{"compound": "C15 Laves phase BaPd2", "space_group": "Fd-3m, no. 227", "method": "DFT-r2SCAN", "net moment [μB per atom]": 0.00}
{"compound": "CaSnN2", "space_group": "R-3m, no. 166", "system": "temperature: 300", "method": "r²SCAN+rVV10", "lattice thermal conductivity along c at 300 K by the Boltzmann equation in r2SCAN [W/(m K)]": 13.38, "rise in the lattice thermal conductivity in r2SCAN with dispersion forces at 300 K with one isotope of each element [%]": 4.9}